Simulation summary

AlN(0001) with every outermost Al atom capped, 75% by NH₂ and 25% by NH₃, reaction N-H* + MoF6 → N-MoF5* + HF, lateral cell area: 1.00 nm² by r2SCAN+rVV10 (remark: this method missed its lab check on barriers; a lower path may exist; a proton moves first, over the path's highest saddle; the polar slab has an unscreened field) -> transition-state energy of a proton's move on adsorption (relative to the separated reactants) -0.07 eV
a-HfO₂ (6.7 OH/nm²), reaction TiCl4 → TiCl3* + Cl*, lateral cell area: 1.19 nm² by HSE06-D3(BJ)//r2SCAN+rVV10 (remark: r2SCAN+rVV10 missed its lab check on barriers; a lower path may exist; a proton moves first, over the path's highest saddle; one patch of a glass that a learned potential made) -> transition-state energy of a proton's move on adsorption (relative to the separated reactants) -1.54 eV
a-Ta₂O₅ (4.7 OH/nm²), reaction O-H* + MoOF4 → O-MoF4(OH)*, lateral cell area: 1.27 nm² by optB88-vdW//r2SCAN+rVV10 (remark: r2SCAN+rVV10 missed its lab check on barriers; a lower path may exist; a proton moves first, over the path's highest saddle; one patch of a glass that a learned potential made; the slab has a lower form) -> transition-state energy of a proton's move on adsorption (relative to the separated reactants) -1.06 eV